Calculated properties

orthorhombic FeGeO (space group #38) / r²SCAN / shear modulus of elasticity: 36.7 GPa / E: 97.3 GPa / Poisson's ratio (μ): 0.33 / mass density: 6.09 g/cc / bulk modulus B: 92.8 GPa / A^U: 0.59
monoclinic Sc₅ZrN₄ (space group #12) / r²SCAN / imaginary part of the dielectric constant due to interband transitions at 0.5 eV: 43 / imaginary part of the dielectric constant due to interband transitions at 0.75 eV: 32 / imaginary part of the dielectric constant due to interband transitions at 1 eV: 23 / imaginary part of the dielectric constant due to interband transitions at 1.25 eV: 17 / imaginary part of the dielectric constant due to interband transitions at 1.5 eV: 15 / imaginary part of the dielectric constant due to interband transitions at 2 eV: 10
tetragonal AgGa₅ (space group #123) / r²SCAN / ⟨q_Bader⟩(Ag): -0.14 e / ⟨q_Bader⟩(Ga): 0.03 e
monoclinic Sc₂Ni₂Ga₃ (space group #12) / r²SCAN / Ni quadrupolar coupling constant CQ (absolute value): 9.20 MHz / highest Ni NQR frequency: 4.81 MHz
monoclinic Sc₆SbS₅ (space group #12) / r²SCAN / width of the hyperbolic region: 0.00 eV / mean interband ε″ (800–2500 nm): 21
cubic NpVF₆ (space group #225) / r2SCAN+U / F 2p orbital occupancy per atom: 5.5 / mean energy of the filled fluorine 2p states measured from the valence band edge: -6.24 eV
Y2ScCBi (space group P4/mmm) / r²SCAN / mean energy of the filled bismuth 6s states measured from the Fermi level: -11.90 eV / Bi 6p orbital occupancy per atom: 3.8 / mean energy of the filled bismuth 6p states measured from the Fermi level: -3.60 eV
monoclinic Cs₂Rb₃NpO₆ (space group #12) / r²SCAN / density-of-states mass of conduction electrons: 37 m₀ / effective DOS Nc (T = 300 K): 5.6e+21 cm^-3 / energy offset of the second conduction band from the first: 0.90 eV / hole effective mass: 3.4 m₀ / DOS effective mass m*_DOS (holes): 6.1 m₀ / effective valence band density of states (300 K): 3.7e+20 cm^-3
monoclinic TaOBr₂Cl (space group #12) / r2SCAN+rVV10 / O quadrupolar coupling constant CQ (absolute value): 0.311 MHz / highest O NQR frequency: 0.091 MHz / principal component of the electric field gradient at the chlorine site: 7.78 ×10²¹ V/m² / Cl-site field-gradient asymmetry parameter: 0.69 / Cl quadrupolar coupling constant CQ (absolute value): 15.4 MHz / highest Cl NQR frequency: 8.27 MHz
tetragonal ordered K₀.₂₅Na₀.₇₅H (space group #139) / r2SCAN shifted to the HSE06 gap / index of refraction at 589 nm for light polarized perpendicular to the c-axis: 1.70 / refractive index at 589 nm for light polarized along c: 1.68
NbNiPt2 (space group Pmmn) / r²SCAN / mean interband ε″ (800–2500 nm): 34
orthorhombic Rb₂U₂Se₅ (space group #64) / r2SCAN+rVV10 / magnetic moment per atom: 0.4 μ_B/atom
sodalite-type Mg₄P₆N₁₂S / r²SCAN / principal component of the electric field gradient at the magnesium site: -0.40 ×10²¹ V/m² / Mg-site field-gradient asymmetry parameter: 0.00 / Mg quadrupolar coupling constant CQ (absolute value): 1.94 MHz / highest Mg NQR frequency: 0.583 MHz / principal component of the electric field gradient at the phosphorus site: -0.89 ×10²¹ V/m² / P-site field-gradient asymmetry parameter: 0.00
trigonal MgCdSeS (space group #156) / HSE06 / calculated E_gap: 2.8 eV
monoclinic ordered Ba₀.₂Ca₀.₈Se (space group #12) / r2SCAN+rVV10 / bulk/shear modulus ratio: 1.54 / longitudinal wave speed cL: 4.73 km s⁻¹ / transverse sound velocity: 2.79 km s⁻¹ / average sound velocity: 3.09 km s⁻¹ / TD: 304 K / theoretical minimum κL: 0.63 W/mK
La2Mg12Ga7 (space group P-3) / r²SCAN / ρλ product along the least favorable axis: 34.8 ×10⁻¹⁶ Ω m²